Computed values

1. VV⁰ in 3C-SiC at (+1.5, +1.5, 0)% strain, 2.7% ¹³C and 0.8% ²⁹Si: r2SCAN hyperfine tensors in a cluster-correlation expansion (single nuclei) Ramsey time T2* 1.03 µs
2. NV defect (q = −1) in 3C-SiC with one Sn atom in a back position and isotopic fractions of 1.9% carbon-13 and 2.7% silicon-29: r2SCAN hyperfine tensors in a cluster-correlation expansion Ramsey time T2* 0.608 µs, Hahn-echo time T2 1.57 ms
3. NV⁻ in diamond with back Si at (+0.1, +0.1, 0)% strain, 0.53% ¹³C and 10% ²⁹Si: r2SCAN hyperfine tensors in a cluster-correlation expansion Ramsey time T2* 3.26 µs, Hahn-echo time T2 1.83 ms